Nb(CH3O)5/Si2Cl6/H2 thermal ALD of NbSi2 (dosed in that order) on Si-terminated NbSi2(10-12), doses: 10 Pa for 2 s then 100 Pa for 10 s then 100 Pa for 10 s, with 5 s purges by a mean-field microkinetic model on rev-vdW-DF2 (worse than guessing on published processes) (remark: this model missed its lab check; growth from the precursor alone may be false; the model has no sink for the precursor's carbon, so any that stays limits growth; saturation is unsure, as dense layers rebuild the surface; no growth of NbSi2, with solid SiO2 favoured; that may be false, as this functional puts deposition too far uphill; not yet steady) → net Nb growth per cycle (400 °C) 0.00 atoms/nm², net Si growth per cycle (400 °C) 0.00 atoms/nm²